| crystal | symmetry | method | result |
|---|---|---|---|
| hexagonal Sc3Ru2In3 | P-62m | GGA-PBEsol | elastic constant C33 156.1 GPa; elastic constant C44 45.74 GPa; Poisson's ratio (Hill average) 0.308; longitudinal speed of sound in a polycrystal 4.705 km/s; transverse speed of sound in a polycrystal 2.480 km/s; elastic Debye temperature 308.4 K |
| rhombohedral Ba2SSe | R-3m | r²SCAN | elastic constant C33 64.13 GPa; elastic constant C44 31.73 GPa; Poisson's ratio (Hill average) 0.250; longitudinal speed of sound in a polycrystal 3.984 km/s; transverse speed of sound in a polycrystal 2.300 km/s; elastic Debye temperature 232.8 K |
| tetragonal YRhSi | P4/nmm | r²SCAN | elastic constant C33 128.8 GPa; elastic constant C44 68.88 GPa; Poisson's ratio (Hill average) 0.247; longitudinal speed of sound in a polycrystal 5.590 km/s; transverse speed of sound in a polycrystal 3.242 km/s; elastic Debye temperature 403.0 K |
| ScInN | R-3m | GGA-PBEsol | elastic constant C33 49.25 GPa; elastic constant C44 9.24 GPa; Drude plasma energy (mean over directions) 5.095 eV; Drude plasma energy (in the basal plane) 5.515 eV; Drude plasma energy (along c) 4.128 eV; resistivity times mean free path, ρλ (mean over directions) 16.51 10⁻¹⁶ Ω m² |
| tetragonal Ti2PdAl8 | P4/mmm | GGA-PBEsol | elastic constant C33 168.4 GPa; elastic constant C44 71.09 GPa; Poisson's ratio (Hill average) 0.284; longitudinal speed of sound in a polycrystal 6.916 km/s; transverse speed of sound in a polycrystal 3.801 km/s; elastic Debye temperature 501.9 K |
| trigonal PtZrSe3Te | P3m1 | rVV10 | elastic constant C33 38.27 GPa; elastic constant C44 17.27 GPa; Poisson's ratio (Hill average) 0.247 |
| tetragonal LaPdAsF | P4/nmm | GGA-PBEsol | elastic constant C33 136.4 GPa; elastic constant C44 61.67 GPa; Poisson's ratio (Hill average) 0.325; longitudinal speed of sound in a polycrystal 4.507 km/s; transverse speed of sound in a polycrystal 2.295 km/s; elastic Debye temperature 293.7 K |
| rhombohedral RhNiSi4 | R-3m | GGA-PBEsol | elastic constant C33 264.3 GPa; elastic constant C44 49.47 GPa; Drude plasma energy (mean over directions) 5.048 eV; Drude plasma energy (in the basal plane) 5.185 eV; Drude plasma energy (along c) 4.761 eV; resistivity times mean free path, ρλ (mean over directions) 17.59 10⁻¹⁶ Ω m² |
| BaZn2MgSi2O8 | P-3 | GGA-PBEsol | elastic constant C33 178.4 GPa; elastic constant C44 59.42 GPa; Poisson's ratio (Hill average) 0.276; longitudinal speed of sound in a polycrystal 6.526 km/s; transverse speed of sound in a polycrystal 3.630 km/s; elastic Debye temperature 531.9 K |
| hexagonal YHfPt4Si2 | P-6m2 | GGA-PBEsol | elastic constant C33 276.9 GPa; elastic constant C44 84.51 GPa; Poisson's ratio (Hill average) 0.318; longitudinal speed of sound in a polycrystal 4.582 km/s; transverse speed of sound in a polycrystal 2.366 km/s; elastic Debye temperature 307.2 K |
| tetragonal TiMoRh3Co3 | P-4m2 | GGA-PBEsol | elastic constant C33 409.7 GPa; elastic constant C44 180.1 GPa; Poisson's ratio (Hill average) 0.266; longitudinal speed of sound in a polycrystal 6.684 km/s; transverse speed of sound in a polycrystal 3.772 km/s; elastic Debye temperature 538.5 K |
| tetragonal MoPd8 | I4/mmm | GGA-PBEsol | elastic constant C33 284.1 GPa; elastic constant C44 110.8 GPa; Poisson's ratio (Hill average) 0.339; longitudinal speed of sound in a polycrystal 5.185 km/s; transverse speed of sound in a polycrystal 2.562 km/s; elastic Debye temperature 350.9 K |
| rhombohedral Ca2CuO2Br | R-3m | GGA-PBEsol | elastic constant C33 111.4 GPa; elastic constant C44 19.98 GPa; Poisson's ratio (Hill average) 0.326; longitudinal speed of sound in a polycrystal 5.040 km/s; transverse speed of sound in a polycrystal 2.563 km/s; elastic Debye temperature 322.4 K |
| trigonal Ti4V2CN5 | P3m1 | GGA-PBEsol | elastic constant C33 669.0 GPa; elastic constant C44 115.8 GPa; Poisson's ratio (Hill average) 0.267; longitudinal speed of sound in a polycrystal 9.562 km/s; transverse speed of sound in a polycrystal 5.395 km/s; elastic Debye temperature 857.0 K |
| tetragonal SrMgAg5 | I-4m2 | GGA-PBEsol | elastic constant C33 129.0 GPa; elastic constant C44 21.93 GPa; Poisson's ratio (Hill average) 0.340; longitudinal speed of sound in a polycrystal 3.698 km/s; transverse speed of sound in a polycrystal 1.820 km/s; elastic Debye temperature 224.2 K |
| tetragonal SrCoGa | P4/nmm | GGA-PBEsol | elastic constant C33 24.92 GPa; elastic constant C44 21.99 GPa; Drude plasma energy (mean over directions) 1.802 eV; Drude plasma energy (in the basal plane) 1.603 eV; Drude plasma energy (along c) 2.143 eV; resistivity times mean free path, ρλ (mean over directions) 45.01 10⁻¹⁶ Ω m² |
| tetragonal Ru3ZnGa2 | P4/mmm | GGA-PBEsol | elastic constant C33 292.9 GPa; elastic constant C44 136.9 GPa; Poisson's ratio (Hill average) 0.308; longitudinal speed of sound in a polycrystal 5.752 km/s; transverse speed of sound in a polycrystal 3.032 km/s; elastic Debye temperature 425.7 K |
| rhombohedral CdHgO2 | R-3m | GGA-PBEsol | elastic constant C33 276.2 GPa; elastic constant C44 1.66 GPa; Poisson's ratio (Hill average) 0.433 |
| rhombohedral Mg2Sc2Rh3 | R-3m | GGA-PBEsol | elastic constant C33 148.6 GPa; elastic constant C44 37.52 GPa; Poisson's ratio (Hill average) 0.324; longitudinal speed of sound in a polycrystal 5.053 km/s; transverse speed of sound in a polycrystal 2.577 km/s; elastic Debye temperature 331.2 K |
| CaScCu2Si2 | P-3m1 | GGA-PBEsol | elastic constant C33 100.9 GPa; elastic constant C44 45.64 GPa; Drude plasma energy (mean over directions) 3.679 eV; Drude plasma energy (in the basal plane) 3.934 eV; Drude plasma energy (along c) 3.109 eV; resistivity times mean free path, ρλ (mean over directions) 18.06 10⁻¹⁶ Ω m² |
| trigonal Ni2Ga2Sn | P-3m1 | HSE06 | elastic constant C33 245.8 GPa; elastic constant C44 49.84 GPa; Poisson's ratio (Hill average) 0.324; longitudinal speed of sound in a polycrystal 4.814 km/s; transverse speed of sound in a polycrystal 2.455 km/s; elastic Debye temperature 330.8 K |
| Rb4PI | R-3m | HSE06 | elastic constant C33 11.30 GPa; elastic constant C44 4.68 GPa; Poisson's ratio (Hill average) 0.272; longitudinal speed of sound in a polycrystal 2.325 km/s; transverse speed of sound in a polycrystal 1.301 km/s; elastic Debye temperature 116.1 K |
| rhombohedral Cs2AuI | R-3m | GGA-PBEsol | elastic constant C33 12.75 GPa; elastic constant C44 8.24 GPa; Poisson's ratio (Hill average) 0.301; longitudinal speed of sound in a polycrystal 1.806 km/s; transverse speed of sound in a polycrystal 0.963 km/s; elastic Debye temperature 86.65 K |
| rhombohedral LaCaPtAl | R3m | GGA-PBEsol | elastic constant C33 15.88 GPa; elastic constant C44 7.12 GPa; Drude plasma energy (mean over directions) 2.516 eV; Drude plasma energy (in the basal plane) 2.790 eV; Drude plasma energy (along c) 1.851 eV; resistivity times mean free path, ρλ (mean over directions) 18.68 10⁻¹⁶ Ω m² |
| tetragonal ZrV3P2 | I4mm | HSE06 | elastic constant C33 362.7 GPa; elastic constant C44 107.4 GPa; Poisson's ratio (Hill average) 0.317 |
| tetragonal Ti3WCN3 | P4/mmm | GGA-PBEsol | elastic constant C33 719.6 GPa; elastic constant C44 169.5 GPa; Poisson's ratio (Hill average) 0.245; longitudinal speed of sound in a polycrystal 8.418 km/s; transverse speed of sound in a polycrystal 4.891 km/s; elastic Debye temperature 761.6 K |
| rhombohedral AgNa2LaI6 | R3 | GGA-PBEsol | elastic constant C33 29.14 GPa; elastic constant C44 6.05 GPa; Poisson's ratio (Hill average) 0.373; longitudinal speed of sound in a polycrystal 2.380 km/s; transverse speed of sound in a polycrystal 1.071 km/s; elastic Debye temperature 107.4 K |
| CsRbGeCl4 | I4mm | GGA-PBEsol | elastic constant C33 39.93 GPa; elastic constant C44 4.93 GPa; highest zone-centre vibration of the computed cell 201.6 cm⁻¹; Poisson's ratio (Hill average) 0.311; longitudinal speed of sound in a polycrystal 3.208 km/s; transverse speed of sound in a polycrystal 1.678 km/s |
| Zr2S3Te | P3m1 | LDA | elastic constant C33 42.90 GPa; elastic constant C44 6.80 GPa; Poisson's ratio (Hill average) 0.284 |
| trigonal Ga2Al2N3P | P3m1 | HSE06 | elastic constant C33 314.5 GPa; elastic constant C44 77.81 GPa; Poisson's ratio (Hill average) 0.261; Vickers hardness (empirical estimate) 13.50 GPa; longitudinal speed of sound in a polycrystal 7.987 km/s; transverse speed of sound in a polycrystal 4.541 km/s |
| tetragonal SrMg2PtZn | I4mm | GGA-PBEsol | elastic constant C33 85.95 GPa; elastic constant C44 24.58 GPa; Drude plasma energy (mean over directions) 5.038 eV; Drude plasma energy (in the basal plane) 4.955 eV; Drude plasma energy (along c) 5.200 eV; resistivity times mean free path, ρλ (mean over directions) 14.04 10⁻¹⁶ Ω m² |
| Ca3Zn | P-6m2 | BEEF-vdW | elastic constant C33 40.00 GPa; elastic constant C44 8.24 GPa; Poisson's ratio (Hill average) 0.346; longitudinal speed of sound in a polycrystal 3.610 km/s; transverse speed of sound in a polycrystal 1.753 km/s; elastic Debye temperature 176.6 K |